bare TiN(100), reaction CH3S* + H2 → MeSH + H* at a full inhibitor layer of methanethiol (bound by MeSH → CH3S* + ½ H2; 6.2 per nm²), 1.78 nm² cell, gas at 10 Pa | transition-state theory on r²SCAN+rVV10 (remark: this method missed its lab check on layers' densities and losses; the loss may only thin the layer) | log10 of the net rate per site in s⁻¹ at 150 °C, for this reaction in the absence of competing ones: -10.5 | log10 of the net rate per site in s⁻¹ at 250 °C, for this reaction in the absence of competing ones: -7.2 | log10 of the net rate per site in s⁻¹ at 350 °C, for this reaction in the absence of competing ones: -4.9 | log10 of the net rate per site in s⁻¹ at 450 °C, for this reaction in the absence of competing ones: -3.5
a-SiO2 (4.1 OH/nm²), reaction O-H* + HfCl4 → O-HfCl3* + HCl at a full inhibitor layer of phenylphosphonic acid (bound by PhPO3H2 + OH* → PC6H6O3* + H2O; 3.4 per nm²), 1.45 nm² surface unit cell | optB88-vdW//r²SCAN+rVV10 (remark: not checked against measurements; a surface atom is drawn up, over an unknown barrier; one patch of a glass that a learned potential made; the slab has a lower form) | E(separated products) − E(separated reactants): -0.46 eV
amorphous Ta2O5 with an OH density of 4.7 nm⁻² and an adsorbed O-Ru(dmpd)* left by O-H* + Ru(dmpd)2 with loss of Hdmpd, reaction Ru(dmpd)* + H2 → RuH* + Hdmpd, 1.27 nm² surface unit cell | r²SCAN+rVV10 (remark: one patch of a glass that a learned potential made; the precursor's own reaction is doubtful; the reference surface relaxed to a lower form; the saddle covers only part of the step; the slab has a lower form) | dTS(H–C) of the bond formed in the reaction: 1.53 Å | dTS(Ru–H) of the bond formed in the reaction: 1.61 Å | H-H separation in the transition state, bond broken in the reaction: 1.88 Å | smallest of the 5 scissile ruthenium–carbon bond distances at the transition state: 2.15 Å | longest of the 5 scissile Ru–C bond lengths in the TS geometry: 2.27 Å | lower bound on the saddle-point imaginary frequency: 590 cm-1
a-HfO2 (6.7 OH/nm²), reaction C6H15OSi* + H2O → C6H16OSi + OH* at a full inhibitor layer of butyl(dimethylamino)dimethylsilane (bound by SiMe2(nBu)(NMe2) + H* → SiC6H15* + C2H7N; 2.5 per nm²), at a gas pressure of 10 Pa, in a 1.19 nm² simulation cell | transition-state theory on optB88-vdW//r²SCAN+rVV10 (remark: r2SCAN+rVV10 missed its lab check on layers' densities and losses; crowded by its periodic images; one patch of a glass that a learned potential made; other bonds change too) | lg(k_rev/s⁻¹), T = 250 °C: 11.8